Calculations on CsRbHOCl (space group P1) (biaxial ε∥ = +1.5%, (001) plane) with DFT (PBEsol) yield a strain energy Es of 1.254 meV per atom and an average of the two in-plane principal stresses (tension taken as positive) of 0.498 GPa.